Computed values

21R-SiC, P = 6 GPa by r2SCAN → volume strain εV -2.482 %
LiMgPdSn-type CrFeCoGe, -1.6% isotropic strain within the (001) plane by LDA → density of states N(E) averaged over approximately EF ± 0.2 eV 0.802 states/eV per atom, mean carrier speed at the Fermi energy 1.287 10⁵ m/s, spin polarization near EF 92.25 %, highest spin magnetic moment among all atomic sites 1.573 μ_B, magnetocrystalline anisotropy per atom (positive favours an easy axis over an easy plane) 0.033 meV atom⁻¹, uniaxial magnetocrystalline anisotropy constant Ku (positive for easy axis) 0.486 MJ/m³
BeAs2 (C2/c, monoclinic), -1.6% isotropic strain within the (001) plane by LAK → calculated Eg 0.81 eV
AgLaSe2 (R-3m) by MACE-MPA-0 (machine-learned potential) → E_form -1.27 eV/atom
IrPd2 (I4/mmm, tetragonal), P = 4 GPa by PBEsol → volume per atom 14.1 Å3/atom
Ta3ZnN (Cmcm, orthorhombic), P = 4 GPa by HISS → volume per atom 13.8 Å3/atom
Y2NiZnO6 (C2/m, monoclinic) by r2SCAN → directional harmonic mean hole mass ⟨1/mh*⟩⁻¹ 1.107 m₀
FeCo3Au3 (Cm, monoclinic), -3% axial strain in the [100] direction by PBEsol → a-axis lattice constant 10.84 Å, b-axis lattice constant 2.793 Å, unit-cell edge length c 6.583 Å, ρ_calc 14.46 g cm⁻³, avg. NN distance rNN 2.473 Å, min. Au–1NN distance 2.611 Å
ScFeNiGe2 (I-4m2, tetragonal) by SevenNet-0 (machine-learned potential) → E_form -0.54 eV/atom
B2Al3N3P2 (R3m, rhombohedral) by r2SCAN → density of states N(E) averaged over approximately EF ± 0.2 eV 0.092 states/eV per atom
Li2Ba2AsBi (P-6m2, hexagonal) by TPSS → calculated Eg 0.65 eV
TiAlMo5 (Fmm2), at 1.5 GPa by HSE06 → volume per atom 15.3 Å3/atom